DFT results

## (110)-oriented silicon with hydrogen surface termination outside the reaction site, band of the symmetric Ge-H stretch of GeH3 bonded to Ge (one mode per cell) at the reacting site after the step GeH4(g) → GeH3* + H* (at two bonded surface atoms (bare Ge and bare Ge)), slab model with a cell area of 1.3 nm²
rev-vdW-DF2 results
remark: not checked against measurements; the product may have lower forms
infrared intensity per cell for polarization perpendicular to the surface: 44 km/mol

## aqueous conversion of [La(C2H5O7P2)(H2O)5] (distorted dodecahedral, singlet, ligand bound by 3 phosphoryl O, protonated at alcohol O and phosphoryl O) to [La(C2H5O7P2)(H2O)6] (dodecahedral, singlet, ligand bound by 2 phosphoryl O, protonated at alcohol O and phosphoryl O), balanced by liquid water; ligand, in any protonation state: 1-hydroxyethane-1,1-diphosphonate
PBE0-D3(BJ)/SMD//B3LYP-D4 with no outer waters results
remark: not checked against measurements
standard Gibbs free energy change at 25 °C: 10.2 kJ/mol